r2SCAN predicts that a Zn atom (bonded to 3 O; to 4 O without the defect; 3.73 Å from the defect) at interstitial H (charge -1; as a hydroxyl; nearest metals In at 2.4 Å, In at 2.7 Å, In at 2.7 Å, In at 2.8 Å and Zn at 2.8 Å) in amorphous InZnO_x (In/Zn = 2/1) (remark: not checked against measurements; a learned potential made the glass; the structure isn't a minimum in HSE06; it may ionize in a larger cell; metals trap two of the electrons, and in HSE06 such forms are almost never as stable as charge +1; without the cell's charged background, about 0.2 eV higher per unit of positive charge; with the core hole its sign may differ) has a Zn 1s binding energy shift in the initial-state approximation, relative to the Zn mean in the pristine film of 0.63 eV and an initial-state Zn 1s core-level binding energy shift relative to the same atom in the defect-free structure of 0.83 eV.

r2SCAN gives a Zn atom (bonded to 4 O; 2.49 Å from the defect) at an O vacancy holding two H (charge 0; as one H on metal and a hydroxyl; the missing O was bonded to 2 In and 1 Ga; nearest metals Ga at 1.9 Å, In at 2.3 Å, In at 2.5 Å, Zn at 3.2 Å and Zn at 3.8 Å) in amorphous oxide with a metal composition of In:Ga:Zn = 5:1:6 (remark: not checked against measurements; a learned potential made the glass; it may ionize in a larger cell; with the core hole its sign may differ) a Zn 1s binding energy shift in the initial-state approximation, relative to the Zn mean in the pristine film of -0.04 eV and an initial-state Zn 1s core-level binding energy shift relative to the same atom in the defect-free structure of 0.21 eV.